DFT results

Calculations on FePdAl₂ [Fm3̄m] with DFT (LDA) (remark: the magnetic order is undecided) yield a max. atomic moment of 0.30 μB, a net magnetization of 0.00 T, a magnitude of the spin polarisation P at the Fermi energy of 0.00 % and a FM stabilisation energy against the most favourable competing order of -1 meV per magnetic atom.